When ordered Cd0.25Zn0.125Hg0.625S0.75Se0.25 (P1) is calculated with DFT (PBEsol), the ΔE_mix vs. Cm CdZn3S3Se and Cm CdHg3S3Se is 6.732 meV/atom.